When Ir_4/β-Si$_{3}$N$_{4}$(10$\bar{1}$0) with surface NH$_{2}$ and NH densities of 4.5 and 4.5 nm⁻², respectively (most stable configuration found, no reaction with the surface) is calculated with r²SCAN+rVV10 (remark: this method missed its lab check; an atom lies within the surface; may include a change of the surface itself; a lower flat form between the capping groups may have been missed; rests on an intact structure that is metastable against reacting with the surface), the detachment energy of one atom to an isolated adatom is 2.86 eV. When the gas-phase dissociation ZnEt(NEtMe) → Zn(NEtMe) + C2H5 is calculated with r²SCAN-D4//ωB97X-D3(BJ) (remark: not checked against measurements), the dissociation energy at 0 K is 2.76 eV.